DFT results

| crystal | case | method | remark | W-H bond distance [angstrom] | shortest W-W bond distance [angstrom] | maximum W–W bond length [angstrom] | min. W-C bond length (C in adsorbate) [angstrom] | longest W–C bond length to the adsorbate [angstrom] |
|---|---|---|---|---|---|---|---|---|
| bare W(110) | surface W atom (bonded to H and 10 W, and to 2 C of the adsorbate; 0.1 Å above the adsorbate-free surface's top heavy atom; one of 2 alike) beside reacted AlEt3 (split into C2H5Al (on W) and 2 × C2H5 (on W)), coverage 0.88 per nm² | r2SCAN+rVV10 | other products may be lower | 2.03 | 2.73 | 3.19 | 2.34 | 2.53 |